Computed values

Task: estimate the BEEF-vdW result for rhombohedral C2 N2 Nb1 Ti3 (R3m, #160) (uniaxially strained by -4.5% along [11-20], zero transverse strain).
Answer: D(E) averaged from about 0.2 eV below to about 0.2 eV above EF 0.364 states/eV per atom